[PBEsol+DMFT] TiVO4 in Pmma: calculated energy band gap = 0.00 eV
[r2SCAN meta-GGA] RuZnCd5 in Immm: volume per atom = 19.7 Å³/atom
[WC] Nb3Ag2 in I4/mmm, (110)-oriented surface, 9.5 Å thick: DOS within ~0.2 eV of EF = 0.700 states/eV per atom
[r2SCAN+D3(BJ)-ATM] Ga4NAs2Sb in I-42m, O substituting for N (O_N), substituted fraction x = 1/4: calculated maximum gap around the Fermi energy = 0.439 eV, calculated electronic gap between occupied and empty levels = 0.000 eV
[GGA-PBEsol] Cd2HgSe2Te in Cm, (010) surface, 11.0 Å film: E_vac − E_CBM = 4.48 eV
[MVS] NbCo2Al3 in P4/mmm: DOS within ~0.4 eV of EF = 0.520 states/eV per atom
[BEEF-vdW] Y2Sc2CSb2 in I4/mmm, Bi substituting for Sb (Bi_Sb), substituted fraction x = 1/10: DOS within ~0.4 eV of EF = 0.724 states/eV per atom
[MS-B86bl] SrZn2Al5 in Immm: DOS within ~0.2 eV of EF = 0.246 states/eV per atom